We ran r²SCAN+rVV10 with HSE06 band edges on InSe (0001) (P63/mmc) deposited on GaAs (111)A, lattice match 2 and found that its band offset VBM(InSe) − VBM(GaAs) is -1.35 eV and its band offset CBM(InSe) − CBM(GaAs) is -1.53 eV.

When tetragonal ZrO2 (100) deposited on BP (110) is calculated with r²SCAN+rVV10 with HSE06 band edges, the band offset VBM(ZrO2) − VBM(BP) is -2.53 eV and the band offset CBM(ZrO2) − CBM(BP) is 1.21 eV.

We ran r²SCAN+rVV10 with HSE06 band edges on SrNiF6 (11-20) deposited on KBr (100), lattice match 2 and found that its band offset VBM(SrNiF6) − VBM(KBr) is -2.77 eV and its band offset CBM(SrNiF6) − CBM(KBr) is -4.45 eV.

When MoO3 (100) deposited on CaF2 (110) is calculated with r²SCAN+rVV10 with HSE06 band edges, the band offset VBM(MoO3) − VBM(CaF2) is -0.955 eV and the band offset CBM(MoO3) − CBM(CaF2) is -7.24 eV.

We ran r²SCAN+rVV10 with HSE06 band edges on hexagonal BN (0001) deposited on GeSe (100) and found that its band offset VBM(BN) − VBM(GeSe) is -1.79 eV and its band offset CBM(BN) − CBM(GeSe) is 2.39 eV.

We ran r²SCAN+rVV10 with HSE06 band edges on ZnO (11-20) deposited on SrWO4 (001) and found that its band offset VBM(ZnO) − VBM(SrWO4) is 1.20 eV and its band offset CBM(ZnO) − CBM(SrWO4) is -2.23 eV.

We ran r²SCAN+rVV10 with HSE06 band edges on LiBr (110) deposited on HfO2 (010) (Pbca) and found that its band offset VBM(LiBr) − VBM(HfO2) is 1.69 eV and its band offset CBM(LiBr) − CBM(HfO2) is 1.81 eV.

When P-4m2 Ga2AsP(112) [zincblende (110)] on F-43m GaSb(110) is calculated with r²SCAN+rVV10 with HSE06 band edges, the band offset VBM(Ga2AsP) − VBM(GaSb) is -0.415 eV and the band offset CBM(Ga2AsP) − CBM(GaSb) is 0.730 eV.